Computed values

With r²SCAN, we obtain for a pair made of a tin-for-hafnium substitution and a lanthanum-for-hafnium substitution in monoclinic hafnium(IV) oxide (defect charge of -1) (remark: such values missed their lab check) an initial-state O 1s core-level binding energy shift relative to the pristine crystal for an atom 0.9 Å from the defect center of -0.33 eV, an initial-state O 1s core-level binding energy shift relative to the pristine crystal for an atom 2.2 Å from the defect center of -0.01 eV, an initial-state O 1s core-level binding energy shift relative to the pristine crystal for an atom 2.3 Å from the defect center of 0.04 eV, an initial-state O 1s core-level binding energy shift relative to the pristine crystal for an atom 2.6 Å from the defect center of -0.36 eV, an oxygen 1s initial-state core-level shift (CLS) in binding energy with respect to the pristine crystal, for the one atom with the lower value among 2 inequivalent types 3.1 Å from the center of the defect of -0.31 eV and an initial-state chemical shift of the oxygen 1s binding energy, referenced to the perfect lattice, for the atom with the higher value of 2 distinct kinds lying 3.1 Å from the centre of the defect of -0.03 eV.